Calculated properties

cubic perovskite PbGeO3
functional: r2SCAN meta-GGA
nearest-neighbour bond length d(Ge–O): 1.92 angstrom
nearest-neighbour bond length d(Pb–O): 2.72 angstrom

TiCrFeGa (F-43m, cubic)
functional: r2SCAN meta-GGA
nearest-neighbour bond length d(Cr–Ga): 2.58 angstrom
nearest-neighbour bond length d(Fe–Ga): 2.58 angstrom
nearest-neighbour bond length d(Ti–Cr): 2.58 angstrom

AcMgPuO6 (P312)
functional: r²SCAN+U
nearest-neighbour bond length d(Pu–O): 2.00 angstrom
nearest-neighbour bond length d(Mg–O): 2.09 angstrom
nearest-neighbour bond length d(Ac–O): 2.53 angstrom

MgCo4B4 (P42/nmc)
functional: r2SCAN meta-GGA
smallest boron–boron separation d_min: 1.76 angstrom
nearest-neighbour bond length d(Co–B): 1.99 angstrom
nearest-neighbour bond length d(Mg–Co): 2.66 angstrom

AcBeNpN3 (P21/m, monoclinic)
functional: r2SCAN meta-GGA
nearest-neighbour bond length d(Be–N): 1.68 angstrom
nearest-neighbour bond length d(Np–N): 2.28 angstrom
nearest-neighbour bond length d(Ac–N): 2.67 angstrom

Pd4Ag3Zn (I4/mmm, tetragonal)
functional: r2SCAN meta-GGA
nearest-neighbour bond length d(Pd–Ag): 2.68 angstrom
nearest-neighbour bond length d(Pd–Zn): 2.68 angstrom

Hf2ZnAl3 (R-3m, rhombohedral)
functional: r2SCAN meta-GGA
nearest-neighbour bond length d(Zn–Al): 2.59 angstrom
nearest-neighbour bond length d(Hf–Al): 3.04 angstrom

Ho3Pd4Ge4 (Immm, orthorhombic)
functional: r2SCAN meta-GGA
nearest-neighbour bond length d(Pd–Ge): 2.56 angstrom
nearest-neighbour bond length d(Ho–Ge): 2.99 angstrom

Ba5P3H (P63/mcm)
functional: r²SCAN+rVV10
nearest-neighbour bond length d(Ba–H): 2.98 angstrom
nearest-neighbour bond length d(Ba–P): 3.19 angstrom

Ni6S5 (Cmc21, orthorhombic)
functional: r2SCAN meta-GGA
nearest-neighbour bond length d(Ni–S): 2.12 angstrom

Mn2PdPt5 (Pbam, orthorhombic)
functional: r2SCAN meta-GGA
nearest-neighbour bond length d(Mn–Pd): 2.75 angstrom
nearest-neighbour bond length d(Mn–Pt): 2.76 angstrom
smallest platinum–platinum separation d_min: 2.76 angstrom

Zr2CuGe2 (C2/m, monoclinic)
functional: r2SCAN meta-GGA
nearest-neighbour bond length d(Cu–Ge): 2.37 angstrom
nearest-neighbour bond length d(Zr–Ge): 2.78 angstrom

EuC2O2N2 (R3c, rhombohedral)
functional: r2SCAN meta-GGA
nearest-neighbour bond length d(C–O): 1.29 angstrom
nearest-neighbour bond length d(C–N): 1.34 angstrom
nearest-neighbour bond length d(Eu–O): 2.49 angstrom

Rb2BaNpTe4 (P2/m, monoclinic)
functional: r²SCAN+rVV10
nearest-neighbour bond length d(Np–Te): 3.04 angstrom
nearest-neighbour bond length d(Ba–Te): 3.42 angstrom
nearest-neighbour bond length d(Rb–Te): 3.56 angstrom

Zr2Rh3Zn (P-3m1, trigonal)
functional: r2SCAN meta-GGA
nearest-neighbour bond length d(Zr–Rh): 2.62 angstrom
nearest-neighbour bond length d(Rh–Zn): 2.68 angstrom

Tl2U3NpO12 (R-3m, rhombohedral)
functional: r2SCAN meta-GGA
nearest-neighbour bond length d(U–O): 2.01 angstrom
nearest-neighbour bond length d(Np–O): 2.23 angstrom
nearest-neighbour bond length d(Tl–O): 2.97 angstrom